Simulation summary

rhombohedral ThLa₂RbSb₂Te₂ in R3̄m, no. 166 / r2SCAN+rVV10 / modulus of rigidity 24 GPa / tensile modulus 60 GPa
rhombohedral Hf₇Sc₃C₉ in R3̄m, no. 166, isolated O solute atom / r2SCAN / E_sol(O_C) -8.30 eV / enthalpy of solution of O substituting for C at the solubility limit -1.45 eV / relaxation volume of O on the C site -7.0 Å3
cubic AlPtV in F4̄3m, no. 216 / HSE06 / computed E_g (direct) 0.88 eV / bandgap calculated with spin–orbit coupling (SOC) 0.62 eV
Fe3GaTe2 in P63/mmc, compare: mixture / LDA / LDA equilibrium volume 17.81 Å³/atom / energy of formation ΔE_f (DFT-LDA) -0.098 eV per atom / largest atomic magnetic moment in the local density approximation 2.04 μB
triclinic Al₂LiSiB₃O₁₀ in P1̄, no. 2 / r2SCAN / modulus of rigidity 145 GPa / tensile modulus 344 GPa
RaAcS2 in R-3m / r2SCAN / mass per unit volume 6.77 g/cm³ / energy relative to competing phases 16 meV/atom / E_coh per atom 4.99 eV per atom / DOS at E_F 0.39 per eV per atom
hexagonal SnSc₃ in P6₃/mmc, no. 194 / r2SCAN / formation energy -0.51 eV per atom
monoclinic SnHf₂CaS₆ in C2/m, no. 12 / r2SCAN+rVV10 / mass per unit volume 4.80 g/cm³ / energy relative to competing phases 64 meV/atom / E_coh per atom 5.38 eV per atom